Task: estimate the r2SCAN meta-GGA result for an ultrathin sheet of rhombohedral diantimony trisulfide (R-3m) (3 layers).
Answer: E_vac − E_CBM 5.06 eV

Task: estimate the DFT (PBE) result for rhombohedral In2AlGaO6 (R3).
Answer: volume 11.3 Å³/atom

Task: estimate the PBE+U+D3(BJ)-ATM result for tetragonal HfTiSnSiO8 (I-4m2) (remark: doubtful).
Answer: directionally averaged hole effective mass (harmonic mean) 1.506 m0

Q: What does DFT (PBE) give for Zn replacing Al (Zn(Al)) in rhombohedral scandium orthoaluminate (R32) (1 in 8)?
A: The length of lattice vector a is 5.128 Å, the lattice parameter c is 13.81 Å, the avg. dopant–NN distance (6 neighbors) is 2.131 Å and the volume change per atom is 1.456 %.

Q: What does LAK give for the (100) surface of Ag2GeS3 (Cmc21) (11.7 Å film)?
A: The ionization potential is 5.86 eV.

Task: estimate the optB88-vdW result for an ultrathin sheet of monoclinic W2Se3S (Cm) (2 layers).
Answer: directionally averaged hole effective mass (harmonic mean) 1.102 m0

Task: estimate the DFT-LDA result for triclinic Si6C4SnGe (P1).
Answer: enthalpy of formation 0.26 eV atom⁻¹

Q: What does DFT (PBE) give for orthorhombic GeSiO4(110) (C222_1) (5.1 Å film)?
A: The E_vac − E_CBM is 4.24 eV.